Ni6GeS2 in I4mm, #107
functional: r2SCAN meta-GGA
mean atomic volume: 12.3 A^3/atom

CuSe6F2 in P-1, #2
functional: r2SCAN+rVV10
mean atomic volume: 22.1 A^3/atom